First-principles data

compound & symmetry & case & method & remark & result \\
\hline
tetragonal La$_2$Lu$_2$In$_2$O & I4/mmm, no. 139 & - & DFT-r2SCAN & - & DOS within ~0.2 eV of E$_F$ 0.473 states/eV per atom; arithmetic mean of the Voigt and Reuss shear moduli 40.55 GPa; E$_{VRH}$ 100.1 GPa; C$_{11}$ 126.1 GPa; C$_{12}$ 50.25 GPa; C$_{13}$ 28.46 GPa \\
Nb3W4Mo & I4/mmm & at 2.5 GPa & DFT-r2SCAN & - & volume per atom 16.4 Å^3/atom \\
tetragonal Sc$_3$Ni$_2$Zn & P4/mmm, no. 123 & - & PET-OMat-S (machine-learned potential) & without LO-TO splitting & maximum zone-center phonon frequency (no LO-TO splitting) 255 1/cm \\
orthorhombic Co$_3$Pd & Pmmn, no. 59 & - & EAM (force field) & - & K$_0$ 179 GPa \\
hexagonal U$_2$NiZnSn$_2$ & P$\bar{6}$m2, no. 187 & +3% (0001) biaxial strain & DFT-r2SCAN & - & net spin moment 1.07 Bohr magnetons per atom \\
tetragonal Sn$_2$SiGeO$_8$ & I$\bar{4}$m2, no. 119 & - & DFT-PBEsol & - & K$_0$ 197 GPa \\
orthorhombic copper selenophosphate & Pmn2$_1$, no. 31 & - & mBEEF & doubtful: it includes the strain energy of another functional's geometry & E$_f$ -0.14 eV/atom \\
orthorhombic Sr$_2$Cu$_2$GaGe$_3$ & Amm2, no. 38 & - & LDA+SOC & - & DOS within ~0.2 eV of E$_F$ 0.425 states/eV per atom \\